Computed values

r2SCAN-D4/SMD//B3LYP-D4 run on aqueous cleavage of the Si-Si bond of SiH(NH2)2-SiH3 (a cluster model of silicon-rich nitride) by HF2⁻, 3 further explicit waters, etchant at 1 mol/L, associative path (remark: this method missed its lab check; the change with temperature is unreliable; probably overstates the barrier, as another protonated group would leave first) finished: log10(k_Eyring/s⁻¹) per bond at 80 °C with 1 mol/L etchant = 4.3
r2SCAN-D4/SMD//B3LYP-D4 run on the aqueous cleavage of the Si-O bond of Si(OH)F2-OSiH3 (a cluster model of SiO2) by OH⁻, 3 further explicit waters, etchant at 1 mol/L, associative path (remark: this method missed its lab check; the change with temperature is unreliable) finished: log10(k_Eyring/s⁻¹) per bond at 80 °C with 1 mol/L etchant = 5.0
ωB97M-V/C-PCM//B3LYP-D4 run on SiON wet-etch step in which HF cleaves the Si-O bond of the model cluster Si(NH2)(OH)2-OSiH3 in water, 3 further explicit waters, etchant at 1 mol/L, associative path (remark: this method missed its lab check; the change with temperature is unreliable; probably overstates the barrier, as another protonated group would leave first) finished: log10(k_Eyring/s⁻¹) per bond at 80 °C with 1 mol/L etchant = 0.7
PBE0-D3(BJ)/SMD//B3LYP-D4 run on Ti–N bond cleavage in Ti(OH)3-NHTi(OH)3 (a cluster model of an oxidized titanium nitride surface) by HF2⁻ in aqueous solution, 3 further explicit waters, etchant at 1 mol/L, a path on which the metal first binds the new group (remark: this method missed its lab check; the change with temperature is unreliable; the metal has fewer neighbors than in many solids, so may react far more easily than its film; the metal may hold too few waters; ωB97M-V's barriers on metals are below measured ones; forms with a further bridge, which can be much lower, were left out) finished: log10(k_Eyring/s⁻¹) per bond at 80 °C with 1 mol/L etchant = 8.2